Calculations on a single Ni adatom on Rh(110) with PBEsol yield an adatom–Rh bond length (shortest) at the most stable site of 2.38 Å, a perpendicular height over the clean surface's highest atom, in the most favorable site of 1.09 Å, a Bader partial charge at the energetically preferred site of 0.10 e and an adatom local spin magnetic moment, magnitude, by Hirshfeld analysis at the energetically most favorable site of 0.00 Bohr magnetons.
Calculations on C on the Si site paired with F incorporated on the C sublattice in 4H-SiC (space group P63mc, #186) (hk pair with h on the Si sublattice and k on the C sublattice, net magnetic moment 1 μB when the charge is +2 and 0 μB when it is +1) with r2SCAN (remark: may be a broken-symmetry spin state; such energies were too low in their lab check) yield an Eem^vert (e⁻ capture, initial q = +2) of 0.91 eV, a vertical photoionisation energy for electron release from charge state +1 of 1.73 eV, a vertical emission energy for radiative hole capture at charge state +1 of 0.87 eV and a vertical optical transition energy for hole ionization at q = +2 of 1.69 eV.
With r2SCAN, we obtain for a Zn atom (bonded to 4 O; 3.76 Å from the defect) at an O vacancy with one H 2.9 Å away (charge -1; as H on metal; the missing O was bonded to 4 Zn; the metals nearest to the vacant site are Zn at 1.5 Å, Zn at 1.6 Å, Zn at 1.8 Å, Zn at 2.3 Å and Zn at 3.2 Å) in a-InZnO (In:Zn = 1:2) (remark: such values missed their lab check; a learned potential made the glass; it may ionize in a larger cell; metals trap two of the electrons, and in HSE06 such forms are almost never as stable as charge +1) a QCC C_Q for Zn-67 of 13.2 MHz and an electric-field-gradient (EFG) asymmetry η of 0.48.
Calculations on O trapped at a vacancy of C in ZrC (space group Fm-3m, #225) (O adjacent to 6 Zr) with r2SCAN+rVV10 on rescaled r2SCAN geometries (remark: not checked against measurements) yield an interstitial O–vacancy binding energy without zero-point correction (positive = attractive) of 4.66 eV and an O–vacancy binding energy (relative to interstitial O, positive for attraction, with r2SCAN ZPE correction) of 4.66 eV.
Calculations on the second transition state in the aqueous oxidation of the Si-Ge bond of Si(GeH3)2(OH)-GeH3 (a cluster model of SiGe) by H2O2 with NH3 (3 further explicit waters, etchant at 1 mol/L, its parts already together, multistep oxidation; at this point: Ge-O forms, Si-Ge breaks, O-O breaks and H transfer) with B3LYP-D4/C-PCM yield a length of the Si–Ge bond to the leaving group of 2.576 Å and a magnitude of the imaginary vibrational frequency of 449 cm-1.
Calculations on randomly placed Ag atoms on Ru sites in Ru (space group P63/mmc, #194) (defect-to-lattice-site ratio 3.1:100, frozen ions, orientationally averaged) with PBEsol + Kubo-Greenwood yield a residual (zero-temperature) resistivity of 12.0 μΩ-cm and a ρ_res/c (c = defect concentration) of 3.8 μΩ cm per % of sites.
Calculations on Sc incorporated on the Bi sublattice in rhombohedral Bi2Se3 (space group R-3m, #166) with DD-RSH-CAM (remark: this method missed its lab check) yield an only stable charge state q of 0.00 e.
With G0W0@ωB97X-D3(BJ)//ωB97X-D3(BJ), we obtain for gaseous NiCl2(OH2) (name: aquadichloronickel) (remark: not checked against measurements) an electron binding energy of occupied level 25, numbered downward from the highest with degenerate levels taken together of 24.1 eV, an electron binding energy of occupied level 26, numbered downward from the highest with degenerate levels taken together of 24.4 eV and an electron binding energy of occupied level 27, numbered downward from the highest with degenerate levels taken together of 34.7 eV.
Calculations on a surface Co atom (bonded to 7 Si, and to P of the adsorbate; 0.2 Å below the adsorbate-free surface's top heavy atom) beside intact adsorbed PCl3 on clean Si-Co-Si trilayer-terminated CoSi2(111) (coverage = 0.91/nm2) with PBEsol ΔSCF on r2SCAN+rVV10 geometries (remark: its lab check passed, but had no case like this; at best metastable, as a reacted form is lower) yield a Co 2p3/2 binding energy shift relative to the substrate peak of 0.17 eV.
With r2SCAN, we obtain for an O atom (bonded to 3 In and 1 Ga; 2.27 Å from the defect) at an O vacancy holding one H (charge -1; as H on metal; the missing O was bonded to 4 In; nearest metals In at 2.0 Å, In at 2.2 Å, In at 2.4 Å, In at 2.6 Å and Ga at 3.4 Å) in amorphous In-Ga oxide (In:Ga = 2:1) (remark: such values missed their lab check; a learned potential made the glass; it may ionize in a larger cell; metals trap two of the electrons, and in HSE06 such forms are almost never as stable as charge +1; includes a lasting rearrangement of the glass) an oxygen-17 quadrupolar coupling C_Q of 2.58 MHz and an electric-field-gradient (EFG) asymmetry η of 0.40.
With r2SCAN ΔSCF, we obtain for a Zn atom (with a share of the trapped electrons; neighbours O at 1.94, 1.94 and 2.29 Å; nearest metal In at 2.72 Å; 2.82 Å from the defect) at an O vacancy holding one H (charge -1; as H on metal; the missing O was bonded to 4 In; nearest metals In at 1.7 Å, In at 2.4 Å, In at 2.5 Å, In at 2.5 Å and Zn at 2.8 Å) in a-InZnO (In:Zn = 2:1) (remark: not checked against measurements; a learned potential made the glass; it may ionize in a larger cell; metals trap two of the electrons, and in HSE06 such forms are almost never as stable as charge +1; includes a lasting rearrangement of the glass; without the cell's charged background, about 0.2 eV higher per unit of positive charge) a Zn 2p binding energy relative to the average for zinc in the defect-free film of 0.31 eV.
With r2SCAN ΔSCF, we obtain for a metal with a share of the trapped electrons at an O vacancy holding one H (charge -1; with two electrons trapped on metals) in amorphous multicomponent oxide with In, Ga and Zn cations in a mole ratio of 2:1:3 (remark: not checked against measurements; a learned potential made the glass; without the cell's charged background, about 0.2 eV higher per unit of positive charge; most sites may ionize in a larger cell; some sites aren't minima in HSE06; some sites include a lasting rearrangement of the glass; most sites are probably less stable than at charge +1) a mean Zn 2p core-level binding-energy shift over 10 Zn sites (relative to the Zn mean in the defect-free film) of 0.00 eV, a Zn 2p binding energy minus its mean value in the defect-free film (minimum over 10 Zn sites) of -0.40 eV and a highest Zn 2p core-level shift among 10 Zn sites, relative to the mean Zn 2p binding energy of the defect-free film of 0.56 eV.
With RPBE//rev-vdW-DF2, we obtain for the reaction SiCl4* → SiCl3* + Cl* on Si-terminated PtSi(011) (axes b < a < c) precovered with 10.1 Pt per nm² (surface cell area 1.58 nm²) an apparent activation energy relative to the gas-phase reactant of 0.72 eV.
Calculations on interstitial Ta in wurtzite BeO with HSE06 (remark: a lower state may be missing; spin-orbit coupling matters here, and is left out; less sure for a partly filled d or f shell; an unsure finite-size correction; the host's gap may be too narrow; the guest may have taken a host atom's site; this method missed its lab check) yield a (5+/4+) thermodynamic transition level above the valence band edge of 2.28 eV and a (5+/4+) thermodynamic transition level below the conduction band edge of 7.29 eV.
With ωB97X-D3(BJ), we obtain for the gas-phase reaction RuOF4 + HBr → RuOBrF3 + HF a distance between the Ru and F atoms of the reacting bond in the first reactant of 1.83 Å, a Mayer bond order (MBO) of the reactive Ru–F bond in the first reactant of 0.83, a Hirshfeld charge of Ru in the first reactant of 1.00 e, a second reactant's reacting H–Br bond length of 1.42 Å and a Mayer bond order of the reacting H-Br bond in the second reactant of 0.99.
With PBEsol, we obtain for the band of the rock of NH2 bonded to Ge (one mode per cell) at the reacting site after the step NH3(g) → NH2* + H* (at neighbouring atoms of two dimers in one row (bare Ge and bare Ge)) on (2×1) reconstruction of clean Si(001) (cell area 2.4 nm²) (remark: not checked against measurements; the product may have lower forms) an IR intensity per cell with the field normal to the surface of 0.8 km/mol.
Calculations on Nb incorporated on the Hf sublattice paired with Si incorporated on the Hf sublattice in monoclinic HfO2 (M_tot = 1 μ_B at q = 0, M_tot = 2 μ_B at q = -1, metastable state at q = -1) with r2SCAN + one-dimensional multiphonon theory with HSE06 coupling (remark: from an extrapolated curve; such values missed their lab check badly, and real capture can be far faster) yield a direct multiphonon electron capture cross-section at 300 K, charge state 0 of 2e-15 cm².
With r2SCAN + Kubo-Greenwood on PBEsol geometries, we obtain for randomly placed Ar atoms on Sc sites in Al3Sc (space group Pm-3m, #221) (12% of Sc sites, equivalent to 2.9 per 100 total lattice sites, no thermal vibrations, isotropic average) a residual (zero-temperature) resistivity of 25.7 μΩ-cm and a ρ_res/c (c = defect concentration) of 8.9 μΩ cm per % of sites.
Calculations on an In atom (bonded to 6 O; 3.97 Å from the defect) at an O vacancy holding one H (charge -1; as H on metal; the missing O was bonded to 1 In, 1 Ga and 2 Zn; nearest metals Ga at 1.7 Å, Zn at 1.9 Å, In at 2.1 Å, Zn at 2.2 Å and Zn at 3.4 Å) in a-InGaZnO4 obtained at a quenching rate of 270 K ps⁻¹ with HSE06 on r2SCAN geometries (remark: such values missed their lab check, which had only other elements; a learned potential made the glass; metals trap two of the electrons, and in HSE06 such forms are almost never as stable as charge +1) yield a ¹¹⁵In NQCC (C_Q) of -233 MHz.
Calculations on SiH2I2 adsorbed on Si-terminated C54-TiSi2(111) precovered with 3.9 (Cp) per nm² (surface cell area 1.82 nm²) with rev-vdW-DF2 (remark: an adsorbed state may be short-lived; it may split as it lands; the layer has a lower arrangement that the search missed) yield a total net Bader charge summed over the adsorbate atoms of 0.03 e, an adsorbate-induced work function change of -0.02 eV and a highest adsorbate normal-mode frequency (harmonic approximation) of 2195 cm-1.
With r2SCAN on HSE06 geometries, we obtain for O on As's site next to Si on Ga's site in zinc-blende GaAs (space group F-43m) (charge +1, spin 1/2, about C1 symmetry, nucleus: O with 1 Si at 1.62 Å and 1 Ga at 1.98 Å, part of the defect, 3.08 Å from the atom with the most spin) (remark: this charge is never the stable one) a ¹⁷O quadrupolar coupling constant CQ of -5.60 MHz and a spin-up minus spin-down electron count in the atom's Voronoi cell of 0.072 electrons.
With r2SCAN+rVV10, we obtain for a supported W_5 cluster on bare m-ZrO2(-111) (most favorable stacked or standing-up configuration) a minimum intra-cluster W-W bond length of 2.35 Å, a shortest adsorbate–O(surface) distance of 2.02 Å, a qB(cluster) of 0.97 e, a cluster net spin magnetic moment from Hirshfeld analysis of 0.2 Bohr magnetons and an adhesion energy relative to the free cluster frozen in its supported geometry (positive = bound) of 8.27 eV.
With harmonic transition-state theory on optB88-vdW//rev-vdW-DF2, we obtain for the reaction SiH2I2* → SiH2I* + I* on Si-terminated NiSi2(111) precovered with 15.6 Ni per nm² (1.15 nm² cell) (remark: the same calculation in rev-vdW-DF2 missed its lab check on clean surfaces' barriers) a log10 kb (s⁻¹ per site, unit coverages) at 300 °C of 6.6 and a log10 of the reactive sticking probability at 300 °C of 0.0.
Calculations on wurtzite-structure GaN containing 25 at.% calcium and 25 at.% germanium relative to total cations (unstressed, one Ga24Ca12Ge12N48 SQS, +P to −P along the lowest unconstrained path located, 48 f.u. switched) with r2SCAN+rVV10 yield a volume per cation at the transition state of 25.23 Å^3, a lattice parameter ratio c/a of the transition-state structure of 1.556 and a computed energy band gap (at the transition state) of 1.05 eV.
With r2SCAN on HSE06 geometries, we obtain for Cd on Ga's site next to interstitial F in wurtzite GaN (space group P63mc) (charge -1, spin 1/2, about C1 symmetry, nucleus: N with 3 Ga at 1.88 to 2.02 Å and 1 Cd at 2.52 Å, with the most spin) a ¹⁴N quadrupole coupling constant e²qQ/h of 4.22 MHz and a spin-up minus spin-down electron count in the atom's Voronoi cell of 0.703 electrons.
Calculations on the etch step *Al + *OH + HCl(g) → *Al-Cl + H2O(g) (HCl turning OH into H2O) on α-Al2O3(0001) hydroxylated to 5.1 terminal OH and 5.1 bridging OH per nm² (1.37 nm² surface cell) with r2SCAN+rVV10 (remark: the saddle covers only a later part of the step) yield a Δμz per cell (TS − initial surface, z pointing out of the surface) of -0.02 e Å.
Calculations on Co incorporated on the Ti sublattice in rutile (TiO2) (M_tot = 1 μ_B at q = 0, M_tot = 2 μ_B at q = -1, metastable state at q = -1) with r2SCAN (remark: the same atoms are lower as another defect; a lower electronic state was found; depends on the cell's size; the host also self-traps holes; such energies were too low in their lab check) yield a vertical optical transition energy for hole ionization at q = 0 of 1.57 eV.
With r2SCAN+rVV10//rev-vdW-DF2, we obtain for the reaction PF3* → PF2* + F* on Si-terminated Mo5Si3(110) (remark: the same calculation in rev-vdW-DF2 missed its lab check) a barrier height from the adsorbed reactant to the transition state of 0.93 eV and an apparent activation energy relative to the gas-phase reactant of -0.57 eV.
Calculations on the band of the Si-O stretch of OH bonded to Si (mixed with the motion of the slab's own bonds; bend of OH bonded to Si; the higher in wavenumber of 2 such; 6 modes per cell) at the reacting site after the step Zr-O-H* + HfCl4 → Zr-O-HfCl3* + HCl (earlier: ZrCl4 binds at O-H and loses Cl as HCl, then H2O replaces the grafted group's Cl with OH, releasing HCl (three times)) on (101)-oriented alpha-cristobalite SiO2 with 4.9 Q3 Si-OH surface sites per nm² (cell area 1.6 nm²) with PBEsol (remark: not checked against measurements; the product may have lower forms; rough, from few k-points) yield an absolute IR intensity A per cell (E ∥ surface, both directions summed) of 310 km/mol.
Calculations on P incorporated on the Si sublattice paired with Ti incorporated on the Hf sublattice in hafnon (HfSiO4) (defect charge -1, Cs point symmetry) with RPBE at r2SCAN's lattice yield an average P–O bond length over 4 bonds to the defect P of 1.547 Å.
With optB88-vdW//rev-vdW-DF2, we obtain for the dissociation step N2H4(ad) → 2 NH2(ad) on Ir(211) initially covered with 1.6 × 10¹⁴ acac per cm² (1.82 nm² cell, acac: acetylacetonate) (remark: the same calculation in rev-vdW-DF2 missed its lab check on clean surfaces' barriers; the layer rearranges into a higher form than its reference, and a lower one may exist; the layer has a lower arrangement that the search missed; the search may have missed a lower arrangement of the layer) a barrier height from the adsorbed reactant to the transition state of 0.28 eV.
Calculations on a Ga atom (bonded to 4 O; 3.47 Å from the defect) at an O vacancy (charge 0; the missing O was bonded to 2 Ga and 1 Zn; nearest metals Zn at 1.5 Å, Ga at 1.9 Å, Ga at 2.4 Å, Ga at 2.9 Å and Zn at 3.2 Å) in amorphous Ga-Zn oxide (Ga:Zn = 1:2) with HSE06 on r2SCAN geometries (remark: such values missed their lab check; a learned potential made the glass; includes a lasting rearrangement of the glass) yield a ⁷¹Ga C_Q of -30.6 MHz.